InP (F-43m, No. 216), In-core 90° Shockley partial with In on the P site,, Burgers vector 1/6⟨112⟩, line along ⟨110⟩, glide plane (111), core structure: glide set, with the double-period reconstruction, one defect per 16.7 Å of line by HSE06 on r2SCAN geometries (remark: not checked against measurements) -> most stable charge state (at the core, Fermi level 64% of the way up the gap) 0.00 e, most stable charge state (in the bulk, Fermi level 64% of the way up the gap) 0.00 e, transition level above the bulk valence band (+2/+1, in the bulk) 0.18 eV, transition level above the bulk valence band (+1/0, in the bulk) 0.73 eV, transition level above the bulk valence band (0/-1, in the bulk) 0.97 eV, transition level above the bulk valence band (-1/-2, in the bulk) 1.29 eV
P-3m1 hexagonal La2O3 (11-20) film, free-standing, 7 cation layers, indices defined for lattice constants 3.9, 3.9, 6.1 Å, nothing adsorbed by r2SCAN+rVV10 (remark: not checked against measurements) -> mean bond length of O bound to 3 cations (at the surface) 2.37 Å, mean Bader charge of O bound to 3 cations (at the surface) -1.37 e, mean bond length of O bound to 4 cations (at the surface) 2.50 Å, mean Bader charge of O bound to 4 cations (at the surface) -1.40 e
Pt(111) with adsorbed H2O2 and no other surface species or termination layer, coverage 0.94 per nm², reacted: split into 2 × OH (on Pt), 1 O-O bond opened by RPBE (remark: the same calculation in r2SCAN+rVV10 missed its lab check; other products may be lower) -> reactive adsorption energy from the gas (negative if exothermic) -1.73 eV
CH3 adsorbed on Ru/Si-terminated CsCl-type RuSi(110) precovered with 16.5 Ru per nm², surface cell area 0.97 nm² by r2SCAN+rVV10//rev-vdW-DF2 (remark: the same calculation in rev-vdW-DF2 missed its lab check on clean surfaces; the program warned about an electronic state) -> adsorption energy (negative if bound) -3.02 eV, change in adsorption energy from the clean surface (positive if weaker) -1.34 eV